First-principles data

In6Al3GaP2As8 (C2) | HSE06 | mass density: 4.913 g/cm3 | mean NN distance: 2.513 angstrom | unit-cell edge length a: 5.867 angstrom | unit cell dimension b: 29.48 angstrom | c lattice constant: 5.866 angstrom | β angle of the conventional unit cell: 90.15 deg
YSc2Te4, (001)-oriented film, around 13 Å in thickness, indices relative to the ordered structure's axes, outermost Te exchanged for S | GGA-PBEsol | mean NN distance: 2.654 angstrom | thickness t measured between outermost atomic centres: 11.46 angstrom | distance from a substituted site to the nearest host atom in the film: 2.297 angstrom
B2 ruthenium aluminide (Pm-3m), Pd on the Ru site (Pd_Ru), 1-in-16 replacement | optB86b-vdW | electronic density of states near the Fermi level (within about 0.4 eV): 0.725 states/eV per atom
In2MnTeO8 (Cmmm) | GGA-PBEsol | formation energy per atom: -1.41 eV per atom
FrKCl2 (R-3m), (11-20) face, 9.3 Å thick layer | GGA-PBEsol | EA: 1.52 eV
ScAg8Zn2 (C2/m) | r2SCAN+SOC | electronic density of states near the Fermi level (within about 0.4 eV): 0.290 states/eV per atom
Ba5Sr4Ca4 (P-1), Y on the Sr site (Y_Sr), 1-in-8 replacement | r²SCAN | unit-cell edge length a: 4.849 angstrom | unit cell dimension b: 12.46 angstrom | c lattice constant: 12.08 angstrom | average bond length at the dopant site (14 nearest neighbors): 4.306 angstrom | relative change in volume per atom: -2.643 %
YMn4Si2 (Cmmm) | r²SCAN | volume per atom: 13.7 Å³ per atom